Simulation summary

Within PBE, a (11-20) slab of WHfC (around 8 angstroms thick, outermost hafnium swapped out for vanadium) (remark: doubtful) is found to have a magnetization M of 0.13 Bohr magnetons per atom.

Within RPBE, a (001) slab of iron monoboride (around 7 angstroms thick, outermost boron swapped out for aluminum) is found to have a magnetization M of 0.63 Bohr magnetons per atom.

Within PBE, a Cu2Co(110) slab in Fm-3m (t_film = 7.8 Å) is found to have a magnetization M of 0.62 Bohr magnetons per atom.

The (100) surface of Fe3Co2Pd in Cmmm (6.0 Å film) was studied in PBE, where its magnetization M equals 2.15 Bohr magnetons per atom.

GaAlCo2Ag2O6 in Pmm2 was studied in PBE (remark: not the ground state), where its magnetization M equals 0.51 Bohr magnetons per atom.

Within PBE, an ordered MnSi0.5Ge0.5(100) slab in P21 (t_film = 13.8 Å) is found to have a magnetization M of 0.73 Bohr magnetons per atom.

Within PBE, an O3-type sodium chromium disulfide(11-20) slab in R-3m (t_film = 5.3 Å) is found to have a magnetization M of 0.57 Bohr magnetons per atom.

Within LDA, FeKCl3 in Pnma is found to have a magnetization M of 0.80 Bohr magnetons per atom.

a FeNi(10-10) slab in R-3m (t_film = 5.1 Å) was studied in PBE, where its magnetization M equals 1.78 Bohr magnetons per atom.

Within revPBE, a Co4Fe(110) slab in I4/mmm (t_film = 3.5 Å) is found to have a magnetization M of 2.03 Bohr magnetons per atom.

A sheet of MnBi2Se2Te2 in R3m (1 layer) was studied in rev-vdW-DF2, where its magnetization M equals 0.71 Bohr magnetons per atom.

VNb3O8 in Immm was studied in PBEsol, where its magnetization M equals 0.24 Bohr magnetons per atom.

The (001) surface of NiAu in C2/m (12.9 Å film) was studied in vdW-DF-C09, where its magnetization M equals 0.21 Bohr magnetons per atom.

Within PBEsol, a GaZrCo2 Heusler alloy(110) slab (t_film = 8.5 Å) is found to have a magnetization M of 0.00 Bohr magnetons per atom.

Within PBEsol, a MnCdTe2(11-20) slab in P-3m1 (t_film = 8.1 Å) is found to have a magnetization M of 1.24 Bohr magnetons per atom.

Within PBE, TmNaO2 in I41/amd is found to have a magnetization M of 0.50 Bohr magnetons per atom.